diamond cubic Si (Fd-3m), F on Si's site, neutral, 1 unpaired electron, F relaxed off the site, like an interstitial beside a vacancy, 1e20 defects/cm³
functional: HSE06 (partly with r2SCAN force constants) + T-matrix and Boltzmann transport
remark: the same calculation in r2SCAN missed its lab check; leaves out scattering by the defect's spin or reorientation; rough, as its spin state depends on the k-points; rough, as an atom is too loosely held to be harmonic
average rate of phonon scattering by defects at 1 THz: 0.93 ns⁻¹
average rate of phonon scattering by defects at 1.5 THz: 10 ns⁻¹
average rate of phonon scattering by defects at 2 THz: 280 ns⁻¹
average rate of phonon scattering by defects at 3 THz: 140 ns⁻¹
average rate of phonon scattering by defects at 4 THz: 160 ns⁻¹
average rate of phonon scattering by defects at 6 THz: 190 ns⁻¹

zinc-blende GeSi, Se dopant on a Ge site, ordered model, q = +2, n_def = 1×10²⁰ cm⁻³, without phonon-carrier scattering
functional: PBEsol (partly with r2SCAN force constants) + T-matrix and Boltzmann transport
remark: the same calculation in r2SCAN missed its lab check on dopants that give free carriers; from a small supercell, whose images affect the defect strongly; the real, disordered material conducts heat much less well
average rate of phonon scattering by defects at 0.5 THz: 0.0052 ns⁻¹
average rate of phonon scattering by defects at 1 THz: 0.086 ns⁻¹
average rate of phonon scattering by defects at 1.5 THz: 0.48 ns⁻¹
average rate of phonon scattering by defects at 2 THz: 2.1 ns⁻¹
average rate of phonon scattering by defects at 3 THz: 27 ns⁻¹
average rate of phonon scattering by defects at 4 THz: 10 ns⁻¹

zinc-blende aluminum phosphide, interstitial O, -2 charge state, 1 × 10²⁰ defects per cm³, excluding phonon scattering by free carriers
functional: r2SCAN + T-matrix and Boltzmann transport
remark: this method missed its lab check on dopants that give free carriers; the defect's scattering is probably a little low
average rate of phonon scattering by defects at 1 THz: 0.22 ns⁻¹
average rate of phonon scattering by defects at 1.5 THz: 1.2 ns⁻¹
average rate of phonon scattering by defects at 2 THz: 4.3 ns⁻¹
average rate of phonon scattering by defects at 3 THz: 36 ns⁻¹
average rate of phonon scattering by defects at 4 THz: 130 ns⁻¹
average rate of phonon scattering by defects at 6 THz: 120 ns⁻¹

β-silicon nitride, Ti dopant on a Si site, defect conc. 1E20/cm³, charge 0
functional: HSE06 (partly with r2SCAN force constants) + T-matrix and Boltzmann transport
remark: the same calculation in r2SCAN missed its lab check; this method makes the pure crystal's conductivity far too high
average rate of phonon scattering by defects at 2 THz: 0.61 ns⁻¹
average rate of phonon scattering by defects at 3 THz: 8.0 ns⁻¹
average rate of phonon scattering by defects at 4 THz: 18 ns⁻¹
average rate of phonon scattering by defects at 6 THz: 140 ns⁻¹
average rate of phonon scattering by defects at 8 THz: 120 ns⁻¹
average rate of phonon scattering by defects at 12 THz: 91 ns⁻¹